According to DFT-PBEsol, RuCoNiGe6 (P3m1) has a theoretical density of 7.814 g/cm³, a ⟨d_NN⟩ of 2.434 Å, a lattice constant a of 4.015 Å, a lattice constant c of 9.963 Å and an average distance from the Ge site to its first coordination shell of 2.654 Å.
At the PBE+D3(BJ) level, 3R-MoSSe (R3m) shows a theoretical density of 6.259 g/cm³, a ⟨d_NN⟩ of 2.444 Å, a lattice constant a of 3.216 Å, a lattice constant c of 18.39 Å and a Mo-site bond length averaged over the 6 nearest neighbours of 2.464 Å.